| Compound | Space group | System | Method | Remark | Electron effective mass m* [m_e] | measured |
|---|---|---|---|---|---|---|
| Na6S5O | No. 157 | +3.6% equibiaxial strain in (0001), other strain components zero | GGA-PBEsol | - | 0.34 | - |
| Cd6S5Se | No. 156 | - | PBEsol+D3 | - | 0.10 | - |
| SiO2 | No. 180 | 5 GPa | PBE+D3(BJ) | - | 0.53 | SiO2 (amorphous): electron mass 0.5 m_e (film, tunnelling effective mass, thermally grown thin oxide, Fowler-Nordheim tunnelling) |
| 15R-ZnS | - | under uniaxial strain of -2.4% in the [11-20] direction | GGA-PBE | - | 0.17 | unstrained ZnS (phase not stated): electron mass 0.28 m_e (300 K) |
| AlInCdO4 | No. 160 | - | GGA-PBEsol | - | 0.22 | - |
| B3NP2 | No. 156 | under uniaxial strain of +0.75% in the [11-20] direction | GFN1-xTB (tight binding) | doubtful: the gap is so narrow that the bands may be inverted | 0.48 | - |
| W2TeO9 | No. 65 | +4.5% shear, axes [001] and [010] | GGA-PBE | doubtful | 0.26 | - |
| ZnCd7Se8 | No. 156 | - | GGA-PBEsol | - | 0.05 | - |
| Ruddlesden-Popper ZrSr2O4 | No. 139 | under uniaxial strain of -1.6% in the [001] direction | WC | doubtful | 0.50 | - |
| Sn4Pt3PdTi4 | No. 215 | +2.25% shear, axes [110] and [001] | r²SCAN | - | 1.27 | - |
| HfGeO4 | No. 115 | - | RPBE | - | 0.24 | - |
| InGaAlSb3 | Pmm2 | - | GGA-PBEsol | doubtful: the gap is so narrow that the bands may be inverted | 0.02 | - |
| CuAu-ordered AlGaAs2 | No. 115 | uniaxial strain ∥ [100]: +3%, transverse dimensions constant | LDA | doubtful | 0.14 | - |
| Hf2LaNaSe6 | No. 38 | - | GGA-PBE | - | 0.42 | - |
| TiLa2CaO6 | No. 14 | - | LDA | - | 1.50 | - |
| Ga7PAs6 | No. 160 | -3.6% biaxial strain parallel to (0001) | GGA-PBE | - | 0.04 | - |
| WGeSi2O8 | No. 156 | - | r²SCAN | - | 1.68 | - |
| Ca2RbAsSe | No. 119 | - | GGA-PBEsol | - | 0.25 | - |
| Cd2Zr2P3Cl3 | C2/m | - | PBE+D3(BJ) | - | 0.78 | - |
| wurtzite MgTe | - | +3% biaxial strain parallel to (10-10) | GGA-PBE | - | 0.17 | - |
| Na3TaNb2O9 | Amm2 | - | GGA-PBEsol | - | 0.45 | - |
| CrCuO2 | No. 12 | +1% biaxial strain parallel to (001) | GGA-PBEsol | - | 0.88 | - |
| SnMg2S3 | No. 71 | - | r²SCAN | doubtful | 0.28 | - |
| Cd4S3Te | No. 8 | 4 GPa | GGA-PBE | - | 0.11 | - |
| In2CdS4 | No. 227 | - | LDA | - | 0.11 | electron mass 0.17 m_e (Faraday effect) |
| Al2ZrO5 | Cmcm | - | r²SCAN | - | 1.49 | - |
| rhombohedral FeBiO3 | - | +2.4% biaxial strain parallel to (0001) | GGA-PBEsol | doubtful | 4.10 | - |
| Gd2O2Se | No. 164 | - | GGA-PBE | - | 1.62 | - |
| CsMnCl3 | R-3m | - | r²SCAN | not the ground state | 1.41 | - |
| BiLiO3 | No. 148 | - | GGA-PBE | - | 0.37 | - |
| Ca3BaO4 | No. 12 | - | GGA-PBE | doubtful | 0.55 | - |
| Li4TiS3O | Cmc21 | - | RPBE | - | 2.95 | - |